Computed values

| Formula | Symmetry | Theory | Result |
|---|---|---|---|
| UCe₂Cs₃S₆ | C2/m, #12 | r²SCAN+rVV10 | hull distance 2 meV atom⁻¹; E_coh per atom 4.96 eV per atom; density 4.92 g/cm3; formation energy with SOC -1.995 eV per atom |
| Cu₂YGeSi | I4mm, #107 | r2SCAN meta-GGA | principal EFG component Vzz at the Y site 1.43 ×10²¹ V/m²; (Vxx − Vyy)/Vzz at the Y site 0.00; principal EFG component Vzz at the Cu site -1.08 ×10²¹ V/m²; (Vxx − Vyy)/Vzz at the Cu site 0.06; Cu NQCC (absolute value) 5.73 MHz; highest-frequency Cu NQR line 2.87 MHz |
| C₁₂H₁₂Cl₃FN₄O₃S | P1, #1 | r²SCAN+rVV10 | average Bader volume per C atom 8.7 Å³; average Bader volume per H atom 4.7 Å³; average Bader volume per O atom 18.5 Å³; average Bader volume per N atom 15.3 Å³; average Bader volume per S atom 5.2 Å³; average Bader volume per Cl atom 29.2 Å³ |
| RuVNb₆ | I4/mmm, #139 | r2SCAN meta-GGA | Ru NQCC (absolute value) 8.28 MHz; highest-frequency Ru NQR line 2.48 MHz |
| CeAgAs2 | P4/nmm | r2SCAN meta-GGA | heat of formation -0.9 eV per atom |
| AgCaF₆ | C2/m, #12 | r2SCAN meta-GGA | shortest Ag–F bond length 1.89 Å; shortest Ca–F bond length 2.36 Å |
| Sn₃Zn₄AgSr₂ | P4̄m2, #115 | r2SCAN meta-GGA | 400–700 nm absorption cross section per volume of a sphere in water in the small-particle limit 12 μm²/μm³; 700–1350 nm absorption cross section per volume of a sphere in water in the small-particle limit 7.0 μm²/μm³ |
| Sn₃MoTi₁₂ | Pmmm, #47 | r2SCAN meta-GGA | atomic volume 18 Å^3/atom |
| Pr₂GeBrCl | P3m1, #156 | r²SCAN+rVV10 shifted to the HSE06 gap | ordinary-ray index of refraction at a wavelength of 589 nm 1.67; n (E ∥ c, λ = 589 nm) 3.38 |
| TiK₂Cs₂O₄ | I4̄2m, #121 | r²SCAN+rVV10 | principal EFG component Vzz at the Cs site 8.54 ×10²¹ V/m²; (Vxx − Vyy)/Vzz at the Cs site 0.20; Cs NQCC (absolute value) 0.708 MHz; highest-frequency Cs NQR line 0.151 MHz; principal EFG component Vzz at the K site -6.97 ×10²¹ V/m²; (Vxx − Vyy)/Vzz at the K site 0.15 |
| Ga₉Y₁₂Ge₁₁ | Amm2, #38 | r2SCAN meta-GGA | worst-axis ρ0λ 29.0 ×10⁻¹⁶ Ω m² |
| FeMnHf | Imma, #74 | r2SCAN meta-GGA | elastic constant C44 82.5 GPa; elastic constant C55 97.5 GPa; elastic constant C66 73.2 GPa |
| Ir₂Mg₂Si | P4/mbm, #127 | r2SCAN meta-GGA | 450 nm reflectance 48 %; 550 nm reflectance 53 %; 633 nm reflectance 51 %; 650 nm reflectance 52 % |
| AlRuCoV | F4̄3m, #216 | r2SCAN meta-GGA | 450 nm reflectance 62 %; 550 nm reflectance 62 %; 633 nm reflectance 55 %; 650 nm reflectance 54 % |
| Mn₄MoHf | F4̄3m, #216 | r2SCAN meta-GGA | average partial charge on hafnium by Bader partitioning 1.37 e; average partial charge on molybdenum by Bader partitioning -0.30 e; average partial charge on manganese by Bader partitioning -0.27 e |
| IrCo₂Y₂B₆ | Cmmm, #65 | r2SCAN meta-GGA | average partial charge on yttrium by Bader partitioning 1.83 e; average partial charge on cobalt by Bader partitioning 0.01 e; average partial charge on iridium by Bader partitioning -0.85 e; average partial charge on boron by Bader partitioning -0.47 e |